Simulation summary

Within r2SCAN, interstitial Sn diffusion in NbC (niobium carbide) in Fm-3m is found to have a Q_B(Sn, TS) from Bader charge analysis of 1.11 e, a Sn magnetic moment at the saddle point of 0 Bohr magnetons, a saddle-point relaxation volume of 31.0 Å3, a shortest Sn-C interatomic distance at the saddle point of 1.99 angstrom and a shortest Sn-Nb interatomic distance at the saddle point of 2.34 angstrom.